Computed values

At the DFT-r2SCAN level, L21 InAg2Tm shows an electronic density of states near the Fermi level (within about 0.2 eV) of 2.318 states/eV per atom, a Fermi-surface average of vF of 1.593 10⁵ m/s, a spin polarisation in the vicinity of the Fermi level of -82.67 % and a max. atomic spin moment ms of 1.554 Bohr magnetons.

At the DFT-PBEsol level, the (10-10) surface of Mo7Ta (R-3m) (film thickness 3.9 Å) shows an electronic density of states near the Fermi level (within about 0.2 eV) of 1.034 states/eV per atom.

According to DFT (LDA), Ga2AuPd2 (P4/mbm) has an electronic density of states near the Fermi level (within about 0.2 eV) of 0.298 states/eV per atom.

At the DFT-PBEsol level, Ag4Cu5 (P-1) shows an electronic density of states near the Fermi level (within about 0.2 eV) of 0.279 states/eV per atom.

According to DFT (LDA), the (110) surface of CoPt3 (P4/mmm) (3.8 Å film) has an electronic density of states near the Fermi level (within about 0.2 eV) of 1.822 states/eV per atom, a spin polarisation in the vicinity of the Fermi level of -29.74 % and a max. atomic spin moment ms of 2.045 Bohr magnetons.

According to DFT-r2SCAN, the (11-20) surface of Rh2Sn3 (P63/mmc) (6.3 Å film) has an electronic density of states near the Fermi level (within about 0.2 eV) of 0.611 states/eV per atom.

At the DFT-r2SCAN level, the (010) surface of RuHfSi (Pnma) (film thickness 8.1 Å) shows an electronic density of states near the Fermi level (within about 0.2 eV) of 0.660 states/eV per atom.

At the DFT (LDA) level, the (001) surface of Ga2Ir4SrGe4 (I-42m) (film thickness 13.4 Å) shows an electronic density of states near the Fermi level (within about 0.2 eV) of 0.376 states/eV per atom.

According to DFT-PBEsol, TiMnSb (P4/nmm) has an electronic density of states near the Fermi level (within about 0.2 eV) of 0.582 states/eV per atom, a modulus of rigidity (Hill average) of 48.36 GPa, a Young's modulus E in the Hill approximation of 128.6 GPa, an elastic stiffness constant C11 of 208.0 GPa, an elastic stiffness constant C12 of 93.53 GPa and an elastic stiffness constant C13 of 73.17 GPa.

At the MGGAC level, a slab model of the (100) surface of ZrPdAs2 (around 8 Å in thickness, indices relative to the ordered structure's axes) shows an electronic density of states near the Fermi level (within about 0.2 eV) of 0.600 states/eV per atom.

According to DFT-HSE06, a (110) film of AuAg4 (about 9 Å thick ({210} on the underlying cubic axes), with Pd for the outermost Ag) (remark: doubtful) has an electronic density of states near the Fermi level (within about 0.2 eV) of 0.254 states/eV per atom.

According to v2-sregTM, PdRuSc2 (P4/mmm) has an electronic density of states near the Fermi level (within about 0.2 eV) of 0.302 states/eV per atom and a Fermi-surface average of vF of 5.064 10⁵ m/s.

At the DFT-PBEsol level, MoW3Nb (Fmm2) shows an electronic density of states near the Fermi level (within about 0.2 eV) of 0.448 states/eV per atom, a modulus of rigidity (Hill average) of 128.2 GPa, a Young's modulus E in the Hill approximation of 334.3 GPa, a polycrystalline Poisson's ratio ν (Hill average) of 0.304, a longitudinal acoustic velocity (polycrystalline average) of 5.431 km/s and a vt (polycrystal) of 2.881 km/s.

In experiments on UIr2Si2 (P4/nmm), the ordered moment is 0.1 μB (CaBe2Ge2 type, for U, neutron diffraction). According to DFT-PBEsol, UIr2Si2 (P4/nmm) (remark: not the ground state) has an electronic density of states near the Fermi level (within about 0.2 eV) of 1.549 states/eV per atom, a spin polarisation in the vicinity of the Fermi level of 69.42 % and a max. atomic spin moment ms of 1.129 Bohr magnetons.

At the DFT-PBEsol level, the (110) surface of PtRh4Mg5 (P4/mmm) (film thickness 4.4 Å) shows an electronic density of states near the Fermi level (within about 0.2 eV) of 1.347 states/eV per atom.

At the DFT-r2SCAN level, the (11-20) surface of Pt2LaSrP2 (P-3m1) (film thickness 6.2 Å) shows an electronic density of states near the Fermi level (within about 0.2 eV) of 0.783 states/eV per atom.

According to DFT-r2SCAN, the (001) surface of Mn4Cr3 (I4/mmm) (film thickness 9.7 Å) has an electronic density of states near the Fermi level (within about 0.2 eV) of 1.027 states/eV per atom.

According to DFT-r2SCAN, the (010) surface of Pd5Pt2Fe2 (C2/m) (film thickness 5.7 Å) has an electronic density of states near the Fermi level (within about 0.2 eV) of 0.820 states/eV per atom, a spin polarisation in the vicinity of the Fermi level of -39.82 % and a max. atomic spin moment ms of 3.599 Bohr magnetons.

At the DFT-r2SCAN level, the (110) surface of NiAgRb2F6 (Fm-3m) (film thickness 8.9 Å) shows an electronic density of states near the Fermi level (within about 0.2 eV) of 0.108 states/eV per atom, a spin polarisation in the vicinity of the Fermi level of 100 % and a max. atomic spin moment ms of 1.194 Bohr magnetons.

According to DFT-PBEsol, the (100) surface of GaPt2CaSi (P4/nmm) (film thickness 6.2 Å) has an electronic density of states near the Fermi level (within about 0.2 eV) of 0.441 states/eV per atom.

At the WC level, the (110) surface of GaAu2Mn (Fm-3m) (film thickness 4.5 Å) shows an electronic density of states near the Fermi level (within about 0.2 eV) of 0.442 states/eV per atom and a max. atomic spin moment ms of 4.370 Bohr magnetons.

At the DFT-r2SCAN level, the (101) surface of Sc2NiAl4Si2 (I4/mmm) (7.8 Å film) shows an electronic density of states near the Fermi level (within about 0.2 eV) of 0.485 states/eV per atom.

At the DFT-r2SCAN level, the (100) surface of PdCuGa (I4mm) (4.6 Å film) shows an electronic density of states near the Fermi level (within about 0.2 eV) of 0.418 states/eV per atom.

According to DFT-PBEsol, AlTi4SiN2 (P-6m2) has an electronic density of states near the Fermi level (within about 0.2 eV) of 0.450 states/eV per atom, a modulus of rigidity (Hill average) of 122.5 GPa, a Young's modulus E in the Hill approximation of 299.1 GPa, an elastic stiffness constant C11 of 316.2 GPa, an elastic stiffness constant C12 of 91.31 GPa and an elastic stiffness constant C13 of 116.2 GPa.